At the HSE level, the point defect Fe(Al) in alpha-Al2O3 (charge -2, spin 3/2, about C3 symmetry, nucleus: Al with 6 O at 1.80 to 2.09 Å, 2.76 Å from the atom with the most spin, mean of 3 alike) (remark: the isotropic part lacks core polarization) shows a ²⁷Al isotropic hyperfine coupling constant of -0.64 MHz and an axial part b of the aluminum-27 hyperfine interaction (A∥ = A_iso + 2b) of 0.89 MHz.
At the HSE level, the point defect Si(N) in AlN (charge 0, spin 1/2, about C1 symmetry, nucleus: Al with 3 N at 1.88 to 1.89 Å and 1 Si at 2.25 Å, 2.25 Å from the atom with the most spin) (remark: the isotropic part lacks core polarization) shows a ²⁷Al isotropic hyperfine coupling constant of -14.7 MHz and an axial part b of the aluminum-27 hyperfine interaction (A∥ = A_iso + 2b) of 0.45 MHz.